Calculated properties

HSE predicts that a Zn_Ga-Vac_As pair in cubic gallium arsenide (net spin 1 μB at charge -1 and 0 μB at charge -2) (remark: one charge is never the lowest (negative U); one vibration describes it poorly; such values missed their lab check) has a dimensionless Huang–Rhys coupling constant S for the defect relaxing in charge state -1 from its charge -2 geometry of 45, a ħω_eff, charge state q = -1, along the -1/-2 configuration coordinate of 9 meV, a dimensionless Huang–Rhys coupling constant S for the defect relaxing in charge state -2 from its charge -1 geometry of 36, a ħω_eff, charge state q = -2, along the -1/-2 configuration coordinate of 13 meV and a photoluminescence linewidth at 0 K for recombination of a valence-band hole with the defect in charge state -2 of 0.12 eV.
HSE06 on r²SCAN geometries gives a Zn atom (bonded to 4 O; 3.14 Å from the defect) at an O vacancy holding two H (charge 0; as two H on metals; the missing O was bonded to 2 In, 1 Ga and 1 Zn; nearest metals Zn at 2.1 Å, Ga at 2.1 Å, In at 2.2 Å, In at 2.3 Å and In at 3.4 Å) in amorphous In-Ga-Zn-O (In:Ga:Zn = 5:1:3) (remark: such values missed their lab check; a learned potential made the glass; the sign means little, as η is near 1) a nuclear quadrupole coupling constant C_Q of ⁶⁷Zn of -30.8 MHz.
r²SCAN predicts that an In atom (bonded to 6 O; 3.13 Å from the defect) at an O vacancy holding two H (charge 0; as two H on metals; the missing O was bonded to 1 In and 2 Ga; nearest metals Ga at 2.1 Å, In at 2.1 Å, Ga at 2.4 Å, Ga at 3.2 Å and In at 3.7 Å) in amorphous In-Ga-Zn-O (In:Ga:Zn = 3:2:1) (remark: not checked against measurements; a learned potential made the glass; with the core hole its sign may differ) has an initial-state contribution to the In 1s binding energy shift from the average over In atoms in the defect-free film of -0.01 eV and an In 1s BE shift (initial state only, same atom, defective minus pristine) of 0.09 eV.
r²SCAN predicts that a free-standing 0.59 nm diameter [111] nanowire of Mo3Si (Pm-3n) (16 atoms per repeat, as Mo12Si4) has a bond deficit of the ideal cut normalised to the bulk bond count (r_cut = 3.28 Å) of 47 % and a fraction of undercoordinated atoms in the ideal bulk-cut structure of 100 %.
r²SCAN gives interstitial He in Ta2N (P-31m) (another low site, He next to 4 Ta and 3 N, 1.44 Å from the nearest ideal Ta site) a minimum He-Ta distance of 1.85 Å and a minimum He-N distance of 2.23 Å.
r²SCAN gives NiAl3 (Pnma) (cementite-type structure, axes c < a < b, in shear on (110) along [001], other stresses relaxed) a length of the most stretched Al–Al bond at 0% shear strain of 2.773 Å, a length of the most stretched Al–Al bond at 1.4% shear strain of 2.797 Å, a length of the most stretched Al–Al bond at 3.5% shear strain of 2.833 Å, a length of the most stretched Al–Al bond at 7% shear strain of 2.905 Å, a length of the most stretched Al–Al bond at 8.8% shear strain of 2.950 Å and a length of the most stretched Al–Al bond at 10.5% shear strain of 2.997 Å.
binary-encounter-Bethe (BEB) theory on G0W0 levels//ωB97X-D3(BJ) predicts that gaseous TiCl2(NMe2)2 (name: dichlorobis(dimethylamido)titanium) (remark: not checked against measurements) has a Maxwell-averaged electron ionisation rate coefficient ⟨σv⟩ at Te = 2 eV of 7.2e-16 m³/s, a Maxwell-averaged electron ionisation rate coefficient ⟨σv⟩ at Te = 3 eV of 5.8e-15 m³/s, a Maxwell-averaged electron ionisation rate coefficient ⟨σv⟩ at Te = 5 eV of 3.8e-14 m³/s and a Maxwell-averaged electron ionisation rate coefficient ⟨σv⟩ at Te = 10 eV of 1.9e-13 m³/s.
PBEsol on HSE06 geometries predicts that Fe on Ga's site next to Li on Ga's site in beta-Ga2O3 (C2/m) (charge +1, spin 3, on the Ga site with 4 O at a mean 1.84 Å and the Ga site with 6 O at a mean 2.00 Å, about C1 symmetry, nucleus: Li with 4 O at 1.85 to 1.96 Å, part of the defect, 3.32 Å from the atom with the most spin) (remark: not a gapped ground state in this method) has a ⁷Li isotropic hyperfine coupling constant of -0.06 MHz, an axial component b of the ⁷Li hyperfine tensor (A∥ = A_iso + 2b) of 0.50 MHz, a ⁷Li quadrupolar coupling constant CQ of 0.14 MHz and a spin density integrated over the atom's Voronoi cell of 0.003 electrons.
PBE0-D3(BJ)/SMD//B3LYP-D4 gives aqueous-phase scission of the silicon–nitrogen bond in SiF3-N(CH3)SiH3 (a molecular model for SiCN) by the F⁻ ion (3 further explicit waters, etchant at 1 mol/L, associative path) (remark: this method missed its lab check) a Gibbs free energy of the fourth transition state (Si-N bond cleavage) relative to the separated reactants at 25 °C of -26.2 kJ/mol and a Gibbs energy ΔG of the post-reactive complex relative to the reactants at infinite separation (25 °C) of -50.4 kJ/mol.
ωB97X-D3(BJ) gives gaseous WO(OH)3F a dipole moment of 3.08 D.
r²SCAN gives a Sn_Hf-Li_i pair in monoclinic hafnium oxide (net spin 0 μB at charge +1 and 1 μB at charge 0) (remark: one charge is never the lowest (negative U); the host also self-traps holes; from an extrapolated curve; such barriers missed their lab check, and real ones can be far lower) a Marcus activation energy for hole capture by the defect in charge state 0 of 1.53 eV.
r²SCAN+rVV10//rev-vdW-DF2 gives the reaction Ir(EtCp)(cod)* + O* → Ir(cod)* + cyclo[C(CH2CH3)(O)CHCHCHCH]* on Ir(100) (cod: 1,5-cyclooctadiene) (remark: this method puts whole depositions too far uphill) a reaction energy for separately adsorbed reactants and products of -3.58 eV.
rev-vdW-DF2 gives the band of the Ru-O stretch of OH bonded to Ru (one mode per cell) at the reacting site after the step O-Ru(C5H5)* + H2O → O-Ru(OH)* + CpH (earlier: RuCp2 binds at O-H and loses Cp as CpH) on α-cristobalite SiO2(101) with 4.9 single silanols per nm² (1.6 nm² cell) (remark: not checked against measurements; the product may have lower forms; less sure, as it couples to atoms that were held) an infrared band strength per cell for out-of-plane polarisation of 26 km/mol.
HSE06 on r²SCAN geometries gives an O atom (neighbours Zn at 1.98 Å (which has 4 O), Zn at 1.99 Å (4 O), Zn at 2.00 Å (4 O), In at 2.08 Å (5 O); 2.38 Å from the defect) at an O vacancy (charge +2; the missing O was bonded to 2 In and 2 Zn; nearest metals In at 2.4 Å, Zn at 2.5 Å, Zn at 2.7 Å, In at 2.8 Å and Zn at 2.9 Å) in amorphous In-Zn oxide (In:Zn = 1:2) (remark: such values missed their lab check; a learned potential made the glass; includes a lasting rearrangement of the glass) a ¹⁷O quadrupolar coupling constant C_Q of -3.56 MHz and a quadrupolar asymmetry of 0.43.
RPBE on r²SCAN+rVV10 geometries gives one calcium atom on free-standing monolayer 1H-MoTe2 with one molybdenum vacancy (remark: not checked against measurements; leaving the opening costs more) a permeation barrier across the sheet, referenced to the lowest-energy site of 2.44 eV.
r²SCAN with HSE06 band edges predicts that Co on Li's site in ferroelectric LiTaO3 (R3c) (in the growth that favours it most, with chemical potentials relative to the elements of 0 eV for Co and -2.55 eV for Li) (remark: not checked against measurements) has an E_form at the VBM (q = +4) of -7.87 eV, an E_form at the VBM (q = +3) of -7.06 eV, an E_form at the VBM (q = +2) of -5.71 eV, an E_form at the VBM (q = +1) of -3.23 eV, an E_form at the VBM (q = 0) of 0.86 eV and an E_form (EF at midgap) of -0.52 eV.